Calculated properties

formula; space group; system; functional; energy difference ΔE with respect to the Cc ordered configuration [meV per atom]
dicopper tin trisulfide; Cm, #8; Imm2 order; DFT (PBEsol); -0.442